| crystal | symmetry | case | theory | remark | ΔH_sol (elemental solute reference) [eV] | E_sol at the solubility limit [eV] | solute relaxation volume [Å³ per solute atom] | vacancy–solute binding energy at the most strongly binding neighbor site [eV] |
|---|---|---|---|---|---|---|---|---|
| Al | Fm-3m | dilute Rh solute | r2SCAN | it replaces Al | -2.15 | 0.70 | -6.9 | 0.00 |